When a Zn atom (bonded to 4 O at 1.95 to 2.04 Å) in low-density amorphous InGaZnO4 (4.75 g/cm³) (non-defective cell, melt-quench realization 2) is calculated with LAK on r2SCAN geometries (remark: such values missed their lab check; a learned potential made the glass), the ⁶⁷Zn quadrupolar coupling constant C_Q is -19.2 MHz.